Computed values

Formula & System & Method & Remark & Formation energy with μ_Ni set to the energy of an isolated Ni atom [eV] \\
\hline
amorphous SiOCN with 11% H and one added Ni atom & net charge +1, Fermi energy at midgap, cell average over ground-state sites & DD-PBE0 on r²SCAN geometries & not checked against measurements; the glass is a bond-switching model & -1.84 \\